muriate of potash, neutral K vacancy, 32-atom cell / GGA-PBE (remark: doubtful) / total spin magnetic moment of the cell 0.997 μB
Na2TiMoO6 (R3), Bi substituting for Ti, 1 in 4 / optB86b-vdW (remark: doubtful) / total spin magnetic moment of the cell 0.418 μB / largest local magnetic moment (spin contribution) 0.060 μB
Si<sub>5</sub>Ge<sub>3</sub>Sn<sub>2</sub> (Cm, No. 8), P on the Si site (site 4 of 5), 1 in 15 / HSE (remark: doubtful) / total spin magnetic moment of the cell 0.500 μB / largest local magnetic moment (spin contribution) 0.027 μB
Al<sub>3</sub>P<sub>2</sub>As (I-4m2, No. 119), Ti on the Al site (next to 4 P), 1 in 15 / AM05 / total spin magnetic moment of the cell 1 μB / largest local magnetic moment (spin contribution) 0.764 μB
Al<sub>7</sub>P<sub>4</sub>As<sub>3</sub> (R3m, No. 160), Sn on the P site (site 1 of 4), 8.33% Sn / GGA-PBE (remark: doubtful: the moment doesn't fit the electron count, so bands are partly filled on this k-mesh) / total spin magnetic moment of the cell 0.556 μB / largest local magnetic moment (spin contribution) 0.103 μB
Hg<sub>4</sub>Se<sub>3</sub>Te (P3m1, No. 156), Ag on the Hg site (site 1 of 4), 1 in 16 / PBEsol0 (remark: doubtful) / total spin magnetic moment of the cell 0.007 μB / largest local magnetic moment (spin contribution) 0.001 μB
Pb<sub>6</sub>SSe<sub>3</sub>Te<sub>2</sub> (P3m1, No. 156), In on the Pb site (site 6 of 6), 1 in 18 / r2SCAN+rVV10 (remark: doubtful) / total spin magnetic moment of the cell 0.962 μB
wurtzite magnesium telluride, neutral Mg vacancy, 36-atom cell / r2SCAN+D4 / total spin magnetic moment of the cell 2 μB / largest local magnetic moment (spin contribution) 0.227 μB
Cs3NbO8 (I-42m), neutral Cs vacancy (8-fold site), 48-atom cell / r2SCAN+D3(BJ) / total spin magnetic moment of the cell 1 μB / largest local magnetic moment (spin contribution) 0.072 μB
Ga3PAs2 (P3m1), neutral Ga vacancy (site 6 of 6), 36-atom cell / GGA-PBE (remark: doubtful) / total spin magnetic moment of the cell 0.056 μB / largest local magnetic moment (spin contribution) 0.006 μB
Ga<sub>5</sub>P<sub>2</sub>As<sub>3</sub> (Cm, No. 8), neutral As vacancy (site 1 of 2), 30-atom cell / GGA-PBEsol (remark: doubtful: it relaxed to a cell whose proportions differ from the given one's by over 8%) / total spin magnetic moment of the cell 0.657 μB / largest local magnetic moment (spin contribution) 0.098 μB
zirconium titanate (Pmma, No. 51), neutral O self-interstitial, 48-atom cell / r2SCAN+D3(BJ) / total spin magnetic moment of the cell 2 μB / largest local magnetic moment (spin contribution) 1.167 μB
scandium orthoaluminate (R32, No. 155), N on the O site (next to 2 Al and 2 Sc), 1 in 24 / r²SCAN / total spin magnetic moment of the cell 1 μB / largest local magnetic moment (spin contribution) 0.604 μB
boron nitride (P3m1, No. 156), Zn on the B site (site 1 of 2), under +1% of biaxial strain in the (0001) plane, 1 in 18 / rev-vdW-DF2 / total spin magnetic moment of the cell 1 μB / largest local magnetic moment (spin contribution) 0.178 μB
AlBNP (P-6m2, No. 187), C on the N site, 1 in 12 / PBE+D3(BJ) / total spin magnetic moment of the cell 1 μB / largest local magnetic moment (spin contribution) 0.372 μB
BeZnSe<sub>2</sub> (P3m1, No. 156), Br on the Se site (next to 3 Be and 1 Zn), 1 in 18 / revPBE (remark: doubtful) / total spin magnetic moment of the cell 0.001 μB / largest local magnetic moment (spin contribution) 0.000 μB
AgAuF4 (I4/mcm), neutral F vacancy, 24-atom cell / vdW-DF-cx / total spin magnetic moment of the cell 1 μB / largest local magnetic moment (spin contribution) 0.487 μB
Co<sub>2</sub>NiAl<sub>3</sub> (P-3m1, No. 164), neutral Co vacancy, 36-atom cell / GGA-PBE (remark: doubtful) / total spin magnetic moment of the cell 4.601 μB
calcite-type scandium orthoborate (R-3c, No. 167), Ge on the B site, 1 in 8 / GGA-PBE / total spin magnetic moment of the cell 1 μB / largest local magnetic moment (spin contribution) 0.247 μB
B3 zinc monoxide, neutral Zn vacancy, 32-atom cell / GGA-PBE (remark: doubtful: the moment doesn't fit the electron count, so bands are partly filled on this k-mesh) / total spin magnetic moment of the cell 1.52 μB / largest local magnetic moment (spin contribution) 0.217 μB
Sc<sub>2</sub>PbSnO<sub>6</sub> (R3, No. 146), Mn on the Sc site (site 1 of 2), 1 in 6 / vdW-DF2 / total spin magnetic moment of the cell 4 μB / largest local magnetic moment (spin contribution) 3.506 μB
Ca<sub>2</sub>Mg<sub>4</sub>AsN<sub>3</sub> (P1, No. 1), La on the Ca site (5-fold site), 1 in 6 / GGA-PBE / total spin magnetic moment of the cell 0.926 μB / largest local magnetic moment (spin contribution) 0.049 μB
Li<sub>7</sub>TaO<sub>6</sub> (R3, No. 146), Ni on the Li site (site 3 of 3), 7.14% Ni / GGA-PBEsol / total spin magnetic moment of the cell 1 μB / largest local magnetic moment (spin contribution) 0.959 μB
Cu<sub>2</sub>GaAlO<sub>4</sub> (C2/m, No. 12), Cd on the Al site, under +2.4% of biaxial strain in the (10-10) plane, 1 in 4 / GGA-PBEsol / total spin magnetic moment of the cell 1 μB / largest local magnetic moment (spin contribution) 0.082 μB
Ge<sub>3</sub>Si<sub>3</sub>N<sub>8</sub> (P-6, No. 174), O on the N site (next to 3 Si), 1 in 16 / AM05 (remark: doubtful) / total spin magnetic moment of the cell 0.408 μB / largest local magnetic moment (spin contribution) 0.019 μB
ferroelectric orthorhombic hafnium(IV) oxide, N on the O site (3-fold site), 1 in 16 / optB88-vdW / total spin magnetic moment of the cell 1 μB / largest local magnetic moment (spin contribution) 0.661 μB
Ru<sub>4</sub>GeSi<sub>3</sub> (R3, No. 146), Mn on the Ru site (next to 1 Ge, 6 Ru and 6 Si), 6.25% Mn / vdW-DF-cx (remark: doubtful: the moment doesn't fit the electron count, so bands are partly filled on this k-mesh) / total spin magnetic moment of the cell 0.900 μB / largest local magnetic moment (spin contribution) 0.887 μB
SnGe<sub>3</sub>Si<sub>2</sub>N<sub>8</sub> (Pm, No. 6), neutral Ge vacancy (site 3 of 3), 28-atom cell / AM05 (remark: doubtful: the moment doesn't fit the electron count, so bands are partly filled on this k-mesh) / total spin magnetic moment of the cell 3.682 μB / largest local magnetic moment (spin contribution) 0.667 μB
LiGaSSe (Pmn2<sub>1</sub>, No. 31), As on the Se site, 25% As / PBE+D3 (remark: doubtful) / total spin magnetic moment of the cell 0.500 μB / largest local magnetic moment (spin contribution) 0.371 μB
HfTiSi<sub>2</sub>O<sub>8</sub> (I-4m2, No. 119), N on the O site (site 2 of 2), 1 in 24 / LDA / total spin magnetic moment of the cell 1 μB / largest local magnetic moment (spin contribution) 0.492 μB
indium monoarsenide (Imm2, No. 44), neutral As vacancy, under +2.25% of biaxial strain in the (110) plane, 32-atom cell / GGA-PBE (remark: doubtful: the moment doesn't fit the electron count, so bands are partly filled on this k-mesh) / total spin magnetic moment of the cell 0.516 μB / largest local magnetic moment (spin contribution) 0.039 μB
Zn<sub>2</sub>SiGeAs<sub>4</sub> (I-4, No. 82), Bi on the Ge site, 1 in 4 / GGA-PBEsol (remark: doubtful) / total spin magnetic moment of the cell 0.107 μB / largest local magnetic moment (spin contribution) 0.009 μB